According to r2SCAN+rVV10, the etch step (*O)SiF3 + CF2(g) → SiF3-CF2-*O (CF2 inserting into the Si-O back bond; once the site has reacted with 2 HF) on SiO₂(101) (α-cristobalite, 4.9 F/nm²) (1.63 nm² supercell) has a ZPE correction to the activation energy from the adsorbed state of 0.03 eV, a change in zero-point energy from the separated reactants to the transition state of 0.08 eV, a ZPE correction to the reactant adsorption energy of 0.05 eV and a ZPE correction to ΔE_rxn (product relative to separated reactants) of 0.11 eV.
At the r2SCAN+rVV10 level, the reaction SiHCl3(g) → SiCl3* + H* (dissociative adsorption; SiCl3 goes to the C atom and H to the Si atom) at an atom of a step's edge and a top atom bonded to it (bare Si and bare C) on otherwise H-terminated 4H-SiC(0001̄) with bilayer steps (surface cell area 2.62 nm²) shows a zero-point energy correction to the activation energy from the adsorbed state of -0.02 eV, a ZPE correction to the apparent activation barrier, measured from the separated reactants of 0.00 eV, a zero-point energy correction to the adsorption energy before reaction of 0.02 eV and a ZPE(product) − ZPE(separated reactants) of 0.05 eV.
At the r2SCAN+rVV10 level, the reaction Cl* + H* → HCl(g) (recombinative desorption) at the two atoms of one dimer (Ge-Cl and Ge-H) on otherwise H-terminated Ge₀.₈₇₅Sn₀.₁₂₅(001)-(2×1), coherently strained to Ge (−1.9% strain) (surface cell area 2.56 nm²) (remark: one random arrangement of the alloy) shows a ZPE contribution to the activation energy of -0.06 eV and a zero-point vibrational energy (ZPVE) correction to the reaction energy for forming the separated products of -0.06 eV.
According to r2SCAN+rVV10, the etch step (*Ge)2(*GeH)GeH + NH3(g) → (*Ge)2GeH(NH2) + *GeH2 (NH3 breaking the Ge-Ge dimer bond) on Ge(100)-2×1 with the dangling bond of every dimer atom saturated by one H (1.28 nm² supercell) has a ZPE correction to the activation energy from the adsorbed state of 0.03 eV, a change in zero-point energy from the separated reactants to the transition state of 0.07 eV, a ZPE correction to the reactant adsorption energy of 0.04 eV and a ZPE correction to ΔE_rxn (product relative to separated reactants) of -0.05 eV.
At the r2SCAN+rVV10 level, the reaction H* + H* → H2(g) (recombinative desorption) at the two atoms of one dimer (Si-H and Si-H) on otherwise clean Si₀.₇₅Ge₀.₂₅(001) 2×1 surface (surface cell area 2.41 nm²) (remark: one random arrangement of the alloy) shows a ZPE contribution to the activation energy of -0.10 eV and a zero-point vibrational energy (ZPVE) correction to the reaction energy for forming the separated products of -0.16 eV.
At the r2SCAN+rVV10 level, the reaction SiH3* → SiH* + H2(g) (elimination from an adsorbed fragment; the group's H leaves with one of its own H atoms) at two bonded surface atoms (Ge-SiH3 and Ge-H) on otherwise H-terminated Si(110) (surface cell area 1.25 nm²) shows a ZPE contribution to the activation energy of -0.11 eV and a zero-point vibrational energy (ZPVE) correction to the reaction energy for forming the separated products of -0.18 eV.
According to r2SCAN+rVV10, the etch step (*Si)3Si• + PF5(g) → (*Si)3SiF + PF4(g) (the dangling bond taking F from PF5) on H-Si(111) surface with each top Si atom singly terminated (1.15 nm² supercell) has a ZPE correction to the activation energy from the adsorbed state of -0.06 eV, a change in zero-point energy from the separated reactants to the transition state of -0.06 eV, a ZPE correction to the reactant adsorption energy of 0 eV and a ZPVE term in ΔEr (sep. reactants → sep. products) of -0.06 eV.
At the r2SCAN+rVV10 level, the reaction O-H* + HfBr4 → O-HfBr3* + HBr (first ligand exchange) on hydroxylated monoclinic HfO2(-111), with 2.3 terminal OH and 2.3 bridging OH per nm² (1.31 nm² cell) (remark: other bonds change too) shows a zero-point energy correction to the activation energy from the adsorbed state of -0.07 eV, a ZPE correction to the apparent activation barrier, measured from the separated reactants of -0.05 eV and a change in the reaction energy on including ZPE, for separated reactants going to separated products of -0.15 eV.
According to r2SCAN+rVV10, the etch step *PtCl3 + *Cl → PtCl4(g) (the Pt is an adatom, and takes Cl from the terrace) on Pt(111) with 5.6×10¹⁴ Cl/cm² on its terrace (surface unit cell of 1.07 nm²) (remark: its electronic state is in doubt) has a zero-point-energy contribution to the activation barrier of -0.01 eV.
According to r2SCAN+rVV10, the reaction O-Hf(C5H5)(NMe2)2* + H2O → O-Hf(C5H5)(NMe2)(OH)* + HNMe2 (co-reactant's ligand exchange; following O-H* + HfCp(NMe2)3 → O-Hf(C5H5)(NMe2)2* + HNMe2; the grafted Hf is bonded to two O of the surface) on hydroxylated monoclinic ZrO₂(1̄11) surface with a bridging OH density of 4.5 nm⁻² (surface cell area 1.33 nm²) has a zero-point energy correction to the activation energy from the adsorbed state of -0.05 eV, a ZPE correction to the apparent activation barrier, measured from the separated reactants of 0.06 eV, a zero-point energy correction to the adsorption energy before reaction of 0.11 eV and a change in the reaction energy on including ZPE, for separated reactants going to separated products of 0.08 eV.
At the r2SCAN+rVV10 level, the etch step HBr(g) → Br (on 3 Cu) + H (on 3 Cu) (HBr breaking its H-Br bond) on bare Cu(111) (0.88 nm² cell) (remark: the saddle covers only part of the step) shows a zero-point correction to the activation barrier (from an intermediate) of -0.03 eV and a zero-point vibrational energy correction to the TS energy, with separated reactants as the zero of energy of 0.00 eV.
According to r2SCAN+rVV10, the reaction H* + H* → H2(g) (recombinative desorption) at the two atoms of one dimer (Si-H and Si-H) on otherwise clean Si(001)-(2×1) with one Ga substituent in the nearest equivalent top site unbonded to the site (surface cell area 2.36 nm²) has a ZPE contribution to the activation energy of -0.10 eV and a zero-point vibrational energy (ZPVE) correction to the reaction energy for forming the separated products of -0.16 eV.
At the r2SCAN+rVV10 level, the etch step *AlH + *H → AlH2(g) (the Al is an adatom, and takes H from the terrace) on Al(111) with 8.2 H per nm² on its terrace (1.10 nm² cell) shows a zero-point-energy contribution to the activation barrier of -0.06 eV.
At the r2SCAN+rVV10 level, the reaction NH3 → NH2* + H* (dissociative adsorption) on non-crystalline InGaZnO₄ with an adsorbate-free surface (1.16 nm² surface cell) (remark: one patch of a glass that a learned potential made) shows a zero-point energy correction to the activation barrier from the adsorbed state of -0.06 eV, a ZPE(TS) − ZPE(separated reactants) of 0.05 eV, a zero-point energy correction to the adsorption energy before reaction of 0.12 eV and a zero-point correction to the reaction energy (from the separated reactants to the product) of 0.09 eV.
According to r2SCAN+rVV10, the reaction Cl* + H* → HCl(g) (recombinative desorption) at neighbouring atoms of two dimers in one row (Si-Cl and Si-H) on otherwise clean Si0.25Ge0.75(001)-2×1 (2.51 nm² cell) (remark: one random arrangement of the alloy; the saddle may be that of another motion) has a ZPE contribution to the activation energy of -0.05 eV.
According to r2SCAN+rVV10, the etch step F2(g) → F (on 1 O) + F (on 1 Ti) (F2 breaking its F-F bond) on clean rutile TiO₂(110) surface (surface unit cell of 1.15 nm²) (remark: sensitive to the slab's thickness) has a zero-point correction to the activation barrier from the adsorbed state of -0.01 eV, a zero-point vibrational energy correction to the TS energy, with separated reactants as the zero of energy of 0.01 eV, a zero-point correction to the adsorption energy before reaction of 0.02 eV and a ZPVE correction to ΔE_rxn (product relative to separated reactants) of 0.04 eV.